Crystal; Symmetry; Functional; Result
RbSrSb; P4/nmm; r2SCAN+rVV10; "maximum n⁷p²/(ρv) for Brillouin scattering 80.7 10⁻⁹ m² s/kg; pressure derivative of the average refractive index (dn/dP) 1.39 10⁻³ per GPa; max. stress optical coefficient (SOC) 29.42 per TPa; maximum M2 (longitudinal acoustic mode) 9.60 10⁻¹⁵ s³/kg"
BaZnV2O7; P21/c; r2SCAN+rVV10; "maximum n⁷p²/(ρv) for Brillouin scattering 347.8 10⁻⁹ m² s/kg; pressure derivative of the average refractive index (dn/dP) 12.93 10⁻³ per GPa; max. stress optical coefficient (SOC) 7.9 per TPa; maximum M2 (longitudinal acoustic mode) 11.12 10⁻¹⁵ s³/kg"
Ca2RuH6; Fm-3m, cubic; r2SCAN+rVV10; "maximum n⁷p²/(ρv) for Brillouin scattering 126 10⁻⁹ m² s/kg; pressure derivative of the average refractive index (dn/dP) 7.31 10⁻³ per GPa; max. stress optical coefficient (SOC) 2.84 per TPa; maximum M2 (longitudinal acoustic mode) 2.01 10⁻¹⁵ s³/kg"
KTlO2; R-3m; r2SCAN+rVV10; "maximum n⁷p²/(ρv) for Brillouin scattering 645.1 10⁻⁹ m² s/kg; pressure derivative of the average refractive index (dn/dP) -4.41 10⁻³ per GPa; max. stress optical coefficient (SOC) 23 per TPa; maximum M2 (longitudinal acoustic mode) 15.14 10⁻¹⁵ s³/kg"
K2AuP; Cmcm, orthorhombic; r2SCAN+rVV10; "maximum n⁷p²/(ρv) for Brillouin scattering 1239 10⁻⁹ m² s/kg; pressure derivative of the average refractive index (dn/dP) 49.04 10⁻³ per GPa; max. stress optical coefficient (SOC) 179.42 per TPa; maximum M2 (longitudinal acoustic mode) 732.22 10⁻¹⁵ s³/kg"
Ba6N3HI2; P-3m1, trigonal; r2SCAN+rVV10; "maximum n⁷p²/(ρv) for Brillouin scattering 1508.7 10⁻⁹ m² s/kg; pressure derivative of the average refractive index (dn/dP) 21.68 10⁻³ per GPa; max. stress optical coefficient (SOC) 59.76 per TPa; maximum M2 (longitudinal acoustic mode) 30.2 10⁻¹⁵ s³/kg"
LiAgBr2; R-3m, rhombohedral; r2SCAN+rVV10; "maximum n⁷p²/(ρv) for Brillouin scattering 395.4 10⁻⁹ m² s/kg; pressure derivative of the average refractive index (dn/dP) 15.93 10⁻³ per GPa; max. stress optical coefficient (SOC) 32.5 per TPa; maximum M2 (longitudinal acoustic mode) 19.21 10⁻¹⁵ s³/kg"
RbTl2BSe3; P21/m, monoclinic; r2SCAN+rVV10; "maximum n⁷p²/(ρv) for Brillouin scattering 5054.2 10⁻⁹ m² s/kg; pressure derivative of the average refractive index (dn/dP) 90.31 10⁻³ per GPa; maximum M2 (longitudinal acoustic mode) 369.9 10⁻¹⁵ s³/kg"
RbIBr2; Pnma; r2SCAN+rVV10; "maximum n⁷p²/(ρv) for Brillouin scattering 3241 10⁻⁹ m² s/kg; pressure derivative of the average refractive index (dn/dP) 83.73 10⁻³ per GPa; max. stress optical coefficient (SOC) 77.25 per TPa; maximum M2 (longitudinal acoustic mode) 311.78 10⁻¹⁵ s³/kg"
KAu(IO3)4; P1; r2SCAN+rVV10; "maximum n⁷p²/(ρv) for Brillouin scattering 1315.2 10⁻⁹ m² s/kg; pressure derivative of the average refractive index (dn/dP) 51.13 10⁻³ per GPa; max. stress optical coefficient (SOC) 36.07 per TPa; maximum M2 (longitudinal acoustic mode) 127.8 10⁻¹⁵ s³/kg"
TiWO2(PO4)2; Pc, monoclinic; r2SCAN+rVV10; "maximum n⁷p²/(ρv) for Brillouin scattering 246.1 10⁻⁹ m² s/kg; pressure derivative of the average refractive index (dn/dP) 3.68 10⁻³ per GPa; max. stress optical coefficient (SOC) 9.07 per TPa; maximum M2 (longitudinal acoustic mode) 3.70 10⁻¹⁵ s³/kg"
CaV2O6 (calcium metavanadate); C2/m, monoclinic; r2SCAN+rVV10; maximum n⁷p²/(ρv) for Brillouin scattering 1682 10⁻⁹ m² s/kg